hydroxylated monoclinic ZrO2(-111), with 4.5 bridging OH per nm², reaction Ru(cymene)(chd) → Ru(cymene)* + chd (Ru(cymene)(chd) = (1,3-cyclohexadiene)(p-cymene)ruthenium), 1.33 nm² cell, gas at 10 Pa
functional: transition-state theory on HSE06-D3(BJ)//r2SCAN+rVV10
remark: r2SCAN+rVV10 missed its lab check on sticking probabilities; a higher saddle may lie on the way; a lower path may exist; an approximate top, which may be no true saddle; crowded by its periodic images; other bonds change too
activation energy for reaction out of the adsorbed state from the Arrhenius equation at 250 °C: 2.42 eV
log10 of the first-order rate constant for reaction of the adsorbed species, in s⁻¹, at 250 °C: -9.0
base-10 logarithm of the reverse rate coefficient in s⁻¹ at 250 °C: 2.7
log10 of the fraction of impinging molecules that react at 250 °C: -14.7

a-HfO₂ with an OH site density of 6.7 sites/nm², reaction O-H* + HfI4 → O-HfI3* + HI at a full inhibitor layer of (dimethylamino)trimethylsilane (bound by SiMe3(NMe2) + H* → SiC3H9* + C2H7N; 2.5 per nm²), 10 Pa gas pressure, 1.19 nm² cell
functional: transition-state theory on HSE06-D3(BJ)//r2SCAN+rVV10
remark: not checked against measurements; one patch of a glass that a learned potential made; with estimated vibrations
activation energy for reaction out of the adsorbed state from the Arrhenius equation at 250 °C: 1.43 eV
base-10 logarithm of the reverse rate coefficient in s⁻¹ at 250 °C: 0.2
−kB d ln k_des/d(1/T) of the gaseous product at 250 °C: 0.44 eV
log10 k_des (k_des in s⁻¹) for the gaseous product at 250 °C: 11.3
log10 of the fraction of impinging molecules that react at 250 °C: -3.8